Compound	Case	Functional	Remark	Result
free-standing (101) slab of tetragonal (P42/nmc) ZrO2 with 6 cation layers	indexed to lattice parameters 3.6, 3.6 and 5.2 Å, clean slab, each 45 Å² surface cell containing 1 O vacancy and 1 Sr on second-cation-layer Zr sites	r2SCAN+rVV10	not checked against measurements; the k-mesh can miss a band edge	ionisation energy at the face closer to the dopants 6.29 eV; E_vac − E_VBM at the far surface 7.14 eV; dopant-side electron affinity 2.03 eV; E_vac − E_CBM at the far surface 2.88 eV; calculated band-gap energy (counting any surface states) 4.26 eV
free-standing HfO2 slab (parent phase: polar orthorhombic Pca21, orientation: (001), cation layers: 6)	polar axis c, 1×2 cell, with 2 × (OH⁻ added on the positive face and H⁺ added on the negative face), doped with 1 La for Hf and 1 interstitial H per 52 Å² cell, dopants in the outermost cation layer at the polarization's negative face	one-shot HSE06 on r2SCAN+rVV10 orbitals and geometries	not checked against measurements; sensitive to the arrangement of H; the k-mesh can miss a band edge	ionization energy at the positive polar face 7.63 eV; E_vac − E_VBM at the negative polar surface 6.07 eV; electron affinity E_vac − EC on the side with positive bound polarization charge 2.47 eV; electron affinity E_vac − EC on the side with negative bound polarization charge 0.91 eV; calculated band-gap energy (counting any surface states) 5.16 eV
a free-standing (011) film of 8 cation layers cut from polar orthorhombic (Pca21) ZrO2	polar axis c, 1×2 cell, with 1 × (F⁻ added on the positive face and O replaced by F on the negative face) per 76 Å² cell	one-shot HSE06 on r2SCAN+rVV10 orbitals and geometries	this method missed its lab check; it may have no barrier to the lower form; only metastable; the k-mesh can miss a band edge	IE from the bulk valence band edge (P⁺ face) 8.35 eV; bulk-referenced ionization potential of the negatively polarized surface 8.16 eV
free-standing HfO2 slab (parent phase: polar orthorhombic Pca21, orientation: (101), cation layers: 8)	P ∥ c, 3 × (O → NH) per face, 36 Å² cell	HSE06 on r2SCAN+rVV10 geometries	this method missed its lab check; it may have no barrier to the lower form; sensitive to the arrangement of H; only metastable; the k-mesh can miss a band edge	IE from the bulk valence band edge (P⁺ face) 5.59 eV; bulk-referenced ionization potential of the negatively polarized surface 7.56 eV
a free-standing (110) film of 5 cation layers cut from rock salt (Fm-3m) MgO	bare	one-shot HSE06 on r2SCAN+rVV10 orbitals and geometries	not checked against measurements; the k-mesh can miss a band edge	E_vac − E_VBM averaged over both surfaces 5.66 eV; electron affinity E_vac − EC (avg. of both sides) 2.28 eV; calculated band-gap energy (counting any surface states) 3.37 eV
unsupported 8-cation-layer Hf0.5Zr0.5O2 (011) slab cleaved from the antipolar Pbca phase	Miller indices referred to a 10.0 × 5.2 × 5.1 Å cell, alternating Hf and Zr planes, clean surface	r2SCAN+rVV10	the same calculation in HSE06 missed its lab check; the k-mesh can miss a band edge	depth of the bulk valence band maximum below the higher of the two surface vacuum levels 6.94 eV; bulk-referenced ionization potential on the side with the lower vacuum level 6.88 eV
unsupported ultrathin film of alpha-phase Ga2O3 (corundum, R-3c) consisting of 10 cation layers parallel to (01-12)	5.0 x 5.0 x 13.4 Å reference cell for hkl, uncovered surfaces	one-shot HSE06 on r2SCAN+rVV10 orbitals and geometries	not checked against measurements; the k-mesh can miss a band edge	E_vac − E_VBM averaged over both surfaces 7.79 eV; electron affinity E_vac − EC (avg. of both sides) 3.71 eV; calculated band-gap energy (counting any surface states) 4.07 eV
free-standing (110)-cut membrane of rutile-structured TiO2 (P42/mnm) comprising 3 cationic layers	uncovered surfaces	HSE06 on r2SCAN+rVV10 geometries	this method missed its lab check; the k-mesh can miss a band edge	ionisation energy from the bulk band edge (mean of both faces) 8.41 eV
substrate-free film of 3 cation layers cut parallel to (0001) from a wurtzite-type GaN crystal (P63mc)	(2×2) surface cell, OH⁻ on the positive face and H⁺ on the negative face, 3 of each added per 35 Å²	HSE06 on r2SCAN+rVV10 geometries	not checked against measurements; sensitive to the arrangement of H; the k-mesh can miss a band edge	ionization energy at the positive polar face 7.47 eV; E_vac − E_VBM at the negative polar surface 4.95 eV; electron affinity E_vac − EC on the side with positive bound polarization charge 4.15 eV; electron affinity E_vac − EC on the side with negative bound polarization charge 1.63 eV; calculated band-gap energy (counting any surface states) 3.31 eV
a free-standing (100) film of 6 cation layers cut from θ (C2/m) Al2O3	indexed on a 11.8 × 2.9 × 5.6 Å cell, 2×1 cell, with 3 HF taken up on each face per 33 Å² cell	one-shot HSE06 on r2SCAN+rVV10 orbitals and geometries	this method missed its lab check; some molecules are loosely bound and turn easily; sensitive to the arrangement of H; the k-mesh can miss a band edge	ionisation energy from the bulk band edge (mean of both faces) 8.90 eV